{"formula": "orthorhombic NiCu4P2 (nickel copper phosphide)", "sg": "Cmcm, #63", "xc": "r2SCAN+rVV10", "crystal density [g/cm³]": 7.03, "E_compound − E_competing phases [meV/atom]": 17, "electronic DOS g(EF) [per eV per atom]": 0.43}
{"formula": "monoclinic Nd4Cu5O11 (neodymium copper oxide)", "sg": "C2/m, #12", "xc": "r2SCAN+U", "crystal density [g/cm³]": 6.99, "E_compound − E_competing phases [meV/atom]": 36}
{"formula": "B1 scandium monosulphide", "xc": "r2SCAN+rVV10", "crystal density [g/cm³]": 3.65, "atomisation energy per atom [eV atom⁻¹]": 5.80, "electronic DOS g(EF) [per eV per atom]": 0.503, "experimental value": "density = 3.66 g/cm³ (NaCl type, 298 K)"}
{"formula": "Ga2Mo3O12", "sg": "I-42d", "xc": "r2SCAN+U", "crystal density [g/cm³]": 1.18}
{"formula": "LiLa2MnO6", "sg": "R-3", "xc": "r2SCAN+U", "crystal density [g/cm³]": 6.33, "E_compound − E_competing phases [meV/atom]": 52, "electronic DOS g(EF) [per eV per atom]": 0.51}
{"formula": "trigonal Co2B6O9ClF2(NO3)", "sg": "P3, #143", "xc": "r2SCAN+U+rVV10", "crystal density [g/cm³]": 3.03, "E_compound − E_competing phases [meV/atom]": 50}
{"formula": "trigonal InSiS", "sg": "P-3m1, #164", "xc": "r2SCAN+rVV10", "crystal density [g/cm³]": 3.99, "E_compound − E_competing phases [meV/atom]": 11, "atomisation energy per atom [eV atom⁻¹]": 3.97}
{"formula": "YBiSnO6", "sg": "P321", "xc": "r2SCAN+rVV10", "crystal density [g/cm³]": 7.16, "atomisation energy per atom [eV atom⁻¹]": 5.12}
{"formula": "Cu3HgMnSbO6", "sg": "C2", "xc": "r2SCAN+U", "crystal density [g/cm³]": 6.69, "E_compound − E_competing phases [meV/atom]": 88}
{"formula": "monoclinic Au3GaO4 (gold gallium oxide)", "sg": "C2, #5", "xc": "r²SCAN", "crystal density [g/cm³]": 10.24, "atomisation energy per atom [eV atom⁻¹]": 3.70}
{"formula": "Fe3Co3N2", "sg": "P321", "xc": "r²SCAN", "crystal density [g/cm³]": 7.68, "E_compound − E_competing phases [meV/atom]": 233, "atomisation energy per atom [eV atom⁻¹]": 4.65, "electronic DOS g(EF) [per eV per atom]": 0.55}
{"formula": "trigonal MnSb2Se5", "sg": "P3, #143", "xc": "r2SCAN+rVV10", "crystal density [g/cm³]": 5.37, "E_compound − E_competing phases [meV/atom]": 37, "atomisation energy per atom [eV atom⁻¹]": 3.22, "electronic DOS g(EF) [per eV per atom]": 0.08}
{"formula": "orthorhombic MoMnC (molybdenum manganese carbide)", "sg": "Pna21, #33", "xc": "r²SCAN", "crystal density [g/cm³]": 7.73, "E_compound − E_competing phases [meV/atom]": 65, "atomisation energy per atom [eV atom⁻¹]": 5.54, "electronic DOS g(EF) [per eV per atom]": 0.24}
{"formula": "SrMnGeO5", "sg": "P63/mmc", "xc": "r2SCAN+U", "crystal density [g/cm³]": 5.15, "E_compound − E_competing phases [meV/atom]": 117}
{"formula": "Zr3C", "sg": "P3m1", "xc": "r²SCAN", "crystal density [g/cm³]": 6.26, "atomisation energy per atom [eV atom⁻¹]": 6.70, "electronic DOS g(EF) [per eV per atom]": 0.54}
{"formula": "monoclinic MgNiGe3As4", "sg": "P21, #4", "xc": "r2SCAN+rVV10", "crystal density [g/cm³]": 5.62, "E_compound − E_competing phases [meV/atom]": 275, "atomisation energy per atom [eV atom⁻¹]": 3.45, "electronic DOS g(EF) [per eV per atom]": 0.33}
{"formula": "rhombohedral CuGa2Si2 (copper gallium silicide)", "sg": "R-3m, #166", "xc": "r²SCAN", "crystal density [g/cm³]": 4.80, "E_compound − E_competing phases [meV/atom]": 47, "atomisation energy per atom [eV atom⁻¹]": 3.79, "electronic DOS g(EF) [per eV per atom]": 0.18}
{"formula": "SnMo2O6", "sg": "Pmn21", "xc": "r2SCAN+U+rVV10", "crystal density [g/cm³]": 6.44, "E_compound − E_competing phases [meV/atom]": 3, "electronic DOS g(EF) [per eV per atom]": 0.06}
{"formula": "monoclinic Tl2O(O2)", "sg": "C2/m, #12", "xc": "r²SCAN", "crystal density [g/cm³]": 6.80, "atomisation energy per atom [eV atom⁻¹]": 2.94, "experimental value": "Tl2O(O2) (Ia-3): density = 10.19 g/cm³, cohesive energy = 3.12 eV per atom (heats of formation)"}
{"formula": "orthorhombic AgBSe2", "sg": "Pna21, #33", "xc": "r2SCAN+rVV10", "crystal density [g/cm³]": 6.02, "atomisation energy per atom [eV atom⁻¹]": 3.83}
{"formula": "HBO2", "sg": "Iba2", "xc": "r2SCAN+rVV10", "crystal density [g/cm³]": 2.69, "atomisation energy per atom [eV atom⁻¹]": 5.59, "experimental value": "HBO2 (cubic, P-43n): density = 2.487 g/cm³ (single crystal)"}
{"formula": "trigonal Nb2Rh2B3 (niobium rhodium boride)", "sg": "P-3, #147", "xc": "r²SCAN", "crystal density [g/cm³]": 8.76, "E_compound − E_competing phases [meV/atom]": 130, "atomisation energy per atom [eV atom⁻¹]": 6.61, "electronic DOS g(EF) [per eV per atom]": 0.35}
{"formula": "triclinic BiInWSe5 (bismuth indium tungsten selenide)", "sg": "P1, #1", "xc": "r2SCAN+rVV10", "crystal density [g/cm³]": 7.32, "E_compound − E_competing phases [meV/atom]": 85, "atomisation energy per atom [eV atom⁻¹]": 3.88}
{"formula": "monoclinic BiMo2O7 (bismuth molybdenum oxide)", "sg": "P21/m, #11", "xc": "r2SCAN+rVV10", "crystal density [g/cm³]": 6.28, "E_compound − E_competing phases [meV/atom]": 9, "atomisation energy per atom [eV atom⁻¹]": 5.42, "electronic DOS g(EF) [per eV per atom]": 0.13}
{"formula": "rhombohedral BaCr2Te4 (barium chromium telluride)", "sg": "R-3m, #166", "xc": "r²SCAN", "crystal density [g/cm³]": 5.83, "E_compound − E_competing phases [meV/atom]": 186, "atomisation energy per atom [eV atom⁻¹]": 3.33, "electronic DOS g(EF) [per eV per atom]": 0.18}
{"formula": "monoclinic NbAsS5", "sg": "C2, #5", "xc": "r2SCAN+rVV10", "crystal density [g/cm³]": 3.05, "E_compound − E_competing phases [meV/atom]": 70, "atomisation energy per atom [eV atom⁻¹]": 4.15}
{"formula": "triclinic FeScTiO5 (iron scandium titanium oxide)", "sg": "P-1, #2", "xc": "r2SCAN+U", "crystal density [g/cm³]": 4.17}
{"formula": "orthorhombic beryllium orthosilicate", "sg": "Pnma, #62", "case": "non-spin-polarized", "xc": "r²SCAN", "crystal density [g/cm³]": 2.99, "atomisation energy per atom [eV atom⁻¹]": 6.29, "experimental value": "Be2SiO4 (phenacite, R-3): density = 2.96 g/cm³ (298 K, X-ray diffraction)"}
{"formula": "AlTiS3", "sg": "C2/m", "xc": "r2SCAN+rVV10", "crystal density [g/cm³]": 3.11, "E_compound − E_competing phases [meV/atom]": 54, "atomisation energy per atom [eV atom⁻¹]": 4.99}
{"formula": "triclinic (NO2)2Zr4(NO3)(PO4)2F11", "sg": "P1, #1", "xc": "r²SCAN", "crystal density [g/cm³]": 2.24, "atomisation energy per atom [eV atom⁻¹]": 5.21}
{"formula": "orthorhombic NiAl3SiN5", "sg": "Pbam, #55", "xc": "r²SCAN", "crystal density [g/cm³]": 3.78, "E_compound − E_competing phases [meV/atom]": 136, "atomisation energy per atom [eV atom⁻¹]": 5.55, "electronic DOS g(EF) [per eV per atom]": 0.06}
{"formula": "monoclinic WO3(NO)(NO3)", "sg": "Cm, #8", "xc": "r2SCAN+rVV10", "crystal density [g/cm³]": 3.96, "E_compound − E_competing phases [meV/atom]": 164, "atomisation energy per atom [eV atom⁻¹]": 4.70}